Calculations on orthorhombic Gd3Pd6Sb5 in Pmmn with PBE+U yield a formation enthalpy of -0.83 eV atom⁻¹.

With HSE06+D3, we obtain for C6H11NO2 in Pna21 (at 8 GPa) an electron band mass of 1.73 m_e.